## bare Cu(111), surface Cu atom (bonded to 9 Cu, and to N of the adsorbate; 0.1 Å above the adsorbate-free surface's top heavy atom; one of 2 alike) beside intact adsorbed MeNHNH2, coverage 1.14 per nm²
RPBE ΔSCF on r2SCAN+rVV10 geometries results
remark: its lab check passed, but had no case like this
core-level Cu 2p3/2 binding energy (from the Fermi level, calibrated to one measured line): 932.55 eV
core-level Cu 2p3/2 binding-energy shift (relative to the substrate's own line): -0.26 eV